3C-SiC (F-43m), F on C's site, 3C polytype, charge +2, spin 1/2, about C3v symmetry, nucleus: C with 4 Si at 1.87 to 1.89 Å, 3.57 Å from the atom with the most spin, mean of 3 alike by r2SCAN on HSE06 geometries (remark: probably depends on the cell's size; in a test radical the isotropic part was over 25% off the all-electron value) → ¹³C isotropic hyperfine parameter a_iso 11.5 MHz, ¹³C anisotropic hyperfine parameter b (A∥ = a + 2b) 0.06 MHz